| compound | functional | remark | binding energy (at its deepest site, against the free atom, positive if bound) [eV] | energy relative to an adatom on the pristine sheet (at its deepest site) [eV] |
|---|---|---|---|---|
| one iridium atom on free-standing monolayer 1H-MoTe₂ with oxygen in place of one tellurium of the upper face | rev-vdW-DF2 on r²SCAN+rVV10 geometries | the same calculation in r2SCAN+rVV10 missed its lab check | 5.09 | -1.43 |